DFT results

r2SCAN+rVV10 predicts that trigonal Ta2C(0001) on a tetragonal BiOF(001) substrate (remark: this method failed a lab check: work of separation) has an ideal work of separation of 1.43 J m-2.
r2SCAN+rVV10 predicts that cubic GeTe(110) on a tetragonal ZrO2(001) substrate, fit 3 has an ideal work of separation of 0.335 J m-2, a shortest interatomic distance across the interface of 2.35 Å and an interfacial dipole of 0.0268 eV.
r2SCAN+rVV10 predicts that orthorhombic PtGe2(010) on a hexagonal InGaO3(11-20) substrate (remark: this method failed a lab check: work of separation) has an ideal work of separation of 1.82 J m-2.
r2SCAN+rVV10 gives orthorhombic ZrGeTe4(010) on a tetragonal CuInSe2(110) substrate an ideal work of separation of 0.292 J m-2, a shortest interatomic distance across the interface of 3.02 Å and an interfacial dipole of -0.479 eV.
r2SCAN+rVV10 gives cubic CaSe(100) on a trigonal CaMg2N2(0001) substrate an ideal work of separation of 0.576 J m-2, a shortest interatomic distance across the interface of 2.45 Å and an interfacial dipole of 0.197 eV.
r2SCAN+rVV10 predicts that P63/mmc K3Sb(0001) on F-43m CdS(110) has an ideal work of separation of 0.598 J m-2, a shortest interatomic distance across the interface of 2.76 Å and an interfacial dipole of -2.08 eV.
r2SCAN+rVV10 predicts that trigonal MgCl2(0001) on an orthorhombic InS(101) substrate has an ideal work of separation of 0.263 J m-2, a shortest interatomic distance across the interface of 3.39 Å and an interfacial dipole of -0.406 eV.
r2SCAN+rVV10 predicts that cubic ZnTe(110) on a cubic BaO(100) substrate, fit 2 has an ideal work of separation of 0.379 J m-2, a shortest interatomic distance across the interface of 1.85 Å and an interfacial dipole of 1.28 eV.
r2SCAN+rVV10 gives cubic Li(110) on a hexagonal TaSi2(10-11) substrate, fit 4 an ideal work of separation of 2.21 J m-2, a shortest interatomic distance across the interface of 2.43 Å and a ΔΦ (film relative to the substrate) of -1.78 eV.
r2SCAN+rVV10 predicts that orthorhombic Si2N2O(010) on a tetragonal HgCdTe2(001) [zincblende (100)] substrate has an ideal work of separation of 0.631 J m-2, a shortest interatomic distance across the interface of 2.18 Å and an interfacial dipole of 1.42 eV.
r2SCAN+rVV10 predicts that rhombohedral LaAlO3(0001) on an orthorhombic Si2N2O(110) substrate has an ideal work of separation of 2.15 J m-2, a shortest interatomic distance across the interface of 1.67 Å and an interfacial dipole of -2.73 eV.
r2SCAN+rVV10 gives orthorhombic Cs2Se3(010) on a cubic GaAs(110) substrate, fit 4 an ideal work of separation of 0.203 J m-2, a shortest interatomic distance across the interface of 3.75 Å and an interfacial dipole of -1.12 eV.
r2SCAN+rVV10 predicts that cubic HfIr3(110) on a cubic RhSi(110) substrate has an ideal work of separation of 4.72 J m-2, a shortest interatomic distance across the interface of 2.36 Å and a ΔΦ (film relative to the substrate) of -0.353 eV.
r2SCAN+rVV10 gives rhombohedral CuAlO2(01-12) on a cubic GaAs(110) substrate an ideal work of separation of 0.446 J m-2, a shortest interatomic distance across the interface of 2.10 Å and an interfacial dipole of -0.319 eV.
r2SCAN+rVV10 predicts that cubic Nb(110) on a rhombohedral GeTe(11-20) substrate (remark: this method failed a lab check: work of separation) has an ideal work of separation of 2.62 J m-2.
r2SCAN+rVV10 gives Fm-3m Co2FeGa(111) on P-6m2 WC(10-10), fit 2 an ideal work of separation of 4.73 J m-2, a shortest interatomic distance across the interface of 1.87 Å and a ΔΦ (film relative to the substrate) of -1.12 eV.
r2SCAN+rVV10 predicts that hexagonal Ti3Al(0001) on a hexagonal Ho(0001) substrate has an ideal work of separation of 3.27 J m-2, a shortest interatomic distance across the interface of 2.86 Å and a ΔΦ (film relative to the substrate) of 1.10 eV.
r2SCAN+rVV10 gives Fm-3m InTe(110) on Pmmm KAuO2(010), fit 2 (remark: this method failed a lab check: work of separation) an ideal work of separation of 0.215 J m-2.
r2SCAN+rVV10 predicts that orthorhombic Cu2ZnSiS4(010) on a trigonal PtS2(0001) substrate has an ideal work of separation of 0.501 J m-2, a shortest interatomic distance across the interface of 2.26 Å and an interfacial dipole of -0.0361 eV.
r2SCAN+rVV10 gives tetragonal V5Si3(110) on a hexagonal La(0001) substrate an ideal work of separation of 3.00 J m-2, a shortest interatomic distance across the interface of 2.59 Å and a ΔΦ (film relative to the substrate) of 1.50 eV.
r2SCAN+rVV10 gives hexagonal WS2(0001) on a tetragonal SnO2(101) substrate an ideal work of separation of 0.446 J m-2, a shortest interatomic distance across the interface of 2.90 Å and an interfacial dipole of -0.642 eV.
r2SCAN+rVV10 predicts that the Au(111)–MoO3(100) interface (remark: this method failed a lab check: a work of adhesion's change between two substrates) has an ideal work of separation of 0.400 J m-2, a metal–substrate work of adhesion Wa (not exceeding 2σ_metal) of 0.400 J m-2 and a Young contact angle θY of 132 °.
r2SCAN+rVV10 predicts that orthorhombic BaTiO3(010) on an orthorhombic InS(010) substrate has an ideal work of separation of 1.03 J m-2, a shortest interatomic distance across the interface of 2.13 Å and an interfacial dipole of -2.36 eV.
r2SCAN+rVV10 predicts that Pa-3 RuTe2(100) on P42/mnm TiO2(100), fit 2 has an ideal work of separation of 0.497 J m-2, a shortest interatomic distance across the interface of 2.45 Å and an interfacial dipole of -0.615 eV.
r2SCAN+rVV10 predicts that rhombohedral Bi2Te2Se(0001) on an orthorhombic ZrO2(100) substrate has an ideal work of separation of 0.327 J m-2, a shortest interatomic distance across the interface of 3.18 Å and an interfacial dipole of -0.488 eV.
r2SCAN+rVV10 predicts that Mg(0001) on BeO(10−10) (wurtzite structure) (remark: this method failed a lab check: a work of adhesion's change between two substrates) has an ideal work of separation of 0.400 J m-2, a metal–substrate work of adhesion Wa (not exceeding 2σ_metal) of 0.405 J m-2 and a Young contact angle θY of 113 °.
r2SCAN+rVV10 gives cubic Cu(110) on a monoclinic ScNbO4(010) substrate, fit 4 (remark: this method failed a lab check: work of separation) an ideal work of separation of 1.02 J m-2.
r2SCAN+rVV10 gives rhombohedral Bi(01-12) on an orthorhombic AlGaN2(100) [wurtzite (11-20)] substrate (remark: this method failed a lab check: work of separation) an ideal work of separation of 0.563 J m-2.
r2SCAN+rVV10 predicts that cubic Co2MnGe(100) on a cubic AlP(100) substrate, fit 2 (remark: this method failed a lab check: work of separation) has an ideal work of separation of 3.62 J m-2.
r2SCAN+rVV10 predicts that cubic Mg2Sn(111) on a cubic Rb2PtCl6(111) substrate, fit 2 has an ideal work of separation of 0.971 J m-2, a shortest interatomic distance across the interface of 2.30 Å and an interfacial dipole of -2.47 eV.
r2SCAN+rVV10 predicts that cubic BaSe(100) on a hexagonal MoSe2(0001) substrate has an ideal work of separation of 0.362 J m-2, a shortest interatomic distance across the interface of 3.48 Å and an interfacial dipole of -0.442 eV.
r2SCAN+rVV10 predicts that tetragonal IrO2(100) on a cubic Rh2P(110) substrate has an ideal work of separation of 2.31 J m-2, a shortest interatomic distance across the interface of 1.70 Å and a ΔΦ (film relative to the substrate) of 1.33 eV.